First-principles data

Hf5ZrIn6 in #65 was studied in r²SCAN, where its mean interband ε2 from 800 to 2500 nm equals 17.
TiMnCoPt in Pmmm was studied in r²SCAN, where its states at Fermi level with spin-orbit coupling equals 0.50 per eV per atom and its cohesive energy with spin-orbit coupling equals 4.99 eV/atom.